First-principles data

TM predicts that Pd9NiIn2 [P4/mmm] (remark: doubtful) has a spin polarisation near the Fermi level of -19.78 % and a largest atomic spin magnetic moment of 0.651 μB.

DFT (r2SCAN) gives Zn on the Co site (next to 9 Co and 3 Rh) in RhCo₂Ag [P3m1] (1 out of 18) a spin polarisation near the Fermi level of -47.74 %, a total spin moment per cell of 38.47 μB and a largest atomic spin magnetic moment of 2.157 μB.

HISS predicts that the (101̄0) surface plane of Sc₂Co₃Si [P6₃/mmc] (slab thickness = 4.3 Å) (remark: doubtful) has a spin polarisation near the Fermi level of 26.73 %.

r2SCAN+rVV10 gives V₄Nb₂MoWTe₁₆ [Amm2] (remark: doubtful: the cells may be in different spin or electronic states, so their differences needn't come from the stated change) a spin polarisation near the Fermi level of 15.77 % and an alloy formation enthalpy from the Pmm2 parent compounds V₂NbMoTe₈ and V₂NbWTe₈ of -1.287 meV per atom.

hybrid DFT (HSE06) gives the (110) surface of ScIrCoSn [F-43m] (4.4 Å film) a spin polarisation near the Fermi level of 47.89 % and a largest atomic spin magnetic moment of 1.718 μB.

r2SCAN+rVV10 predicts that the (1 1 0) surface plane of FeCoNi₄ [Pmm2] (slab thickness = 6.0 Å) (remark: doubtful) has a spin polarisation near the Fermi level of -77.03 %.

hybrid DFT (HSE06) predicts that a neutral Mg vacancy (site 2 of 2) in Mg₇TiH₁₆ [Fm3̄m] (24-atom simulation cell) (remark: doubtful) has a spin polarisation near the Fermi level of 8.67 %.

LDA (VWN) gives a two-dimensional (2D) nanosheet of MnAlTe₄ [P2/m] (2-layer) a spin polarisation near the Fermi level of 5.70 % and a largest atomic spin magnetic moment of 3.009 μB.

DFT (LDA) predicts that Fe on the Co site in MnCo₂Sn [Fm3̄m] (1 out of 16) (remark: doubtful: the average over energy may be far from the value at the Fermi level itself, and can even change the other way) has a spin polarisation near the Fermi level of 32.53 %.

TM predicts that In on the Mo site in MgMoF₆ [R3̄] (1 out of 4) has a spin polarisation near the Fermi level of 99.87 %, a total spin moment per cell of 5 μB and a largest atomic spin magnetic moment of 1.402 μB.

HSE12 predicts that the (110) surface of Pt3Ni [Pmmm] (4.4 Å film) (remark: doubtful) has a spin polarisation near the Fermi level of -26.63 %.

HISS predicts that a neutral Co vacancy in TiIrCoAl [P4mm] (32-atom simulation cell) has a spin polarisation near the Fermi level of 79.64 % and a largest atomic spin magnetic moment of 1.645 μB.

r2SCAN+D3(BJ) gives the (110) surface of ScTi4In5 [P4/mmm] (8.5 Å film) (remark: doubtful) a spin polarisation near the Fermi level of 9.56 % and a largest atomic spin magnetic moment of 1.085 μB.

r2SCAN+rVV10 predicts that the (112̄0) surface plane of Co₃Pd₂Ni₃ [R3m] (slab thickness = 3.8 Å) (remark: doubtful) has a spin polarisation near the Fermi level of -54.44 %.

DFT (r2SCAN) gives Fe on the Ru site in Mo₂RuAl₅ [P4/mmm] (1 out of 4) a spin polarisation near the Fermi level of -8.08 % and a largest atomic spin magnetic moment of 2.760 μB.

r2SCAN+rVV10 predicts that a neutral Al antisite on the Co site (next to 7 Al and 1 Ti) in TiCo₆Al₅ [Cmmm] (36-atom simulation cell) has a spin polarisation near the Fermi level of 36.24 %, a total spin moment per cell of 6.999 μB and a largest atomic spin magnetic moment of 0.672 μB.